Calculated properties

crystal & space group & method & result \\
\hline
ZrMn3Rh4 & Im-3m, cubic & r2SCAN + spin-orbit coupling & spin part of the magnetisation 1.32 T \\
Mg3Pd2PtGa3 & P-62m, hexagonal & DFT-r2SCAN & width of the hyperbolic region 0.00 eV; mean interband ε″ (800–2500 nm) 71 \\
CaHfSb2 & R-3m, rhombohedral & r2SCAN+rVV10 & L* 66; CIELAB a* 11; b* (CIELAB color) 3; C* (CIELAB color) 11 \\
Y2Au4ZnSi3 & P-4m2, tetragonal & DFT-r2SCAN & Fermi-level DOS including spin-orbit effects 0.28 per eV per atom \\